{"compound": "TS2 of Ge-O bond cleavage in the GeO model cluster Ge(OH)-OGeOH under aqueous acid hydrolysis with H3O⁺", "system": "3 further explicit waters, etchant at 1 mol/L, associative path; at this point: H transfer", "method": "B3LYP-D4/C-PCM", "length of the Ge–O bond to the leaving group [Å]": 1.922, "imaginary frequency magnitude [cm-1]": 598}
{"compound": "product complex of the vapor-phase ligand redistribution Hf(CH3O)4 + GeH4 → HfH(CH3O)3 + GeH3OCH3", "system": "spin multiplicity 1", "method": "ωB97X-D3(BJ)", "separation of the germanium and oxygen atoms between which the reaction forms a bond [Å]": 1.83, "MBO of the Ge–O bond that forms in the reaction": 0.78}
{"compound": "the intermediate in the aqueous cleavage of the Ge-O bond of Ge(OH)3-OGe(OH)3 (a cluster model of GeO2) by OH⁻", "system": "4 further explicit waters, etchant at 1 mol/L, associative path; at this point: adduct", "method": "B3LYP-D4/C-PCM", "length of the Ge–O bond to the leaving group [Å]": 1.906}